Simulation summary

| compound | space group | functional | remark | result |
|---|---|---|---|---|
| NaMgMnCl₆ | C2/c, No. 15 | r2SCAN+U shifted to the HSE06 gap | - | computed onset above band gap 0.06 eV; onset of direct absorption at 10 per μm 2.71 eV; direct absorption at 589 nm 0.091 per μm; efficiency of an ideal solar cell 0.5 μm thick by direct absorption 18.7 % |
| TaNb₂W₂ | Cmcm, No. 63 | r2SCAN | - | width of hyperbolic range 0.00 eV; mean interband ε2 from 800 to 2500 nm 28 |
| C₂₈H₂₆Cu₂N₆S₄ | P-1, No. 2 | r2SCAN+rVV10 | - | hole mass (along c) 1.1 m_e |
| PbGd₂Br₂ | P-3m1, No. 164 | r2SCAN+rVV10 shifted to the HSE06 gap | - | refractive index at 589 nm (across c) 1.45; refractive index at 589 nm (along c) 3.33 |
| KGa(SeO₄)₂ | C2/m, No. 12 | r2SCAN | - | nearest neighbours (Se–O) 1.61 Å; nearest neighbours (Ga–O) 1.94 Å; nearest neighbours (K–O) 2.81 Å |
| Y₅Bi | Cmmm, No. 65 | r2SCAN | - | reflectance (450 nm) 47 %; reflectance (550 nm) 46 %; reflectance (633 nm) 50 %; reflectance (650 nm) 51 % |
| PbSe₂ (lead diselenide) | Pnnm, No. 58 | r2SCAN+rVV10 | elastically unstable | density 6.49 g/cm³ |
| RuMo₂Te₄ | P1, No. 1 | r2SCAN+rVV10 | - | electron density of states mass 2.9 m_e; effective density of conduction states at 300 K 1.2e+20 per cm³; distance to the next conduction band 0.20 eV; hole mass 0.90 m_e; hole density of states mass 1.4 m_e; effective density of valence states at 300 K 4.4e+19 per cm³ |
| Cs2PuO2Cl4 | C2/m | r2SCAN+rVV10 shifted to the HSE06 gap | - | refractive index at 589 nm (at 43° from a) 1.79; refractive index at 589 nm (at 33° from c) 1.80; refractive index at 589 nm (along b) 1.83 |
| Mn₂VAl | Fm-3m, No. 225 | r2SCAN | - | colour CIELAB (L*) 74; colour CIELAB (a*) -2; colour CIELAB (b*) -5; colour CIELAB (C*) 6 |
| Ti2Ir2BiSb | Pm | HSE06 | - | computed least direct gap 1.65 eV; computed band gap with spin-orbit coupling 1.47 eV; computed least direct gap with spin-orbit coupling 1.54 eV |
| C₄HN₅ | P2₁/c, No. 14 | r2SCAN+rVV10 | - | electron density of states mass 3.7 m_e; effective density of conduction states at 300 K 1.8e+20 per cm³; distance to the next conduction band 0.02 eV; hole mass 6.3 m_e; hole density of states mass 6.5 m_e; effective density of valence states at 300 K 4.1e+20 per cm³ |